CsMoO3(IO3) (Pna21): theory against experiment

Band gap
- calculated, an optimally tuned hybrid with spin-orbit coupling: 4.65 eV
- calculated, r2SCAN: 2.86 eV
- calculated, HSE06: 3.79 eV
- expt.: 3.1 eV (approximate)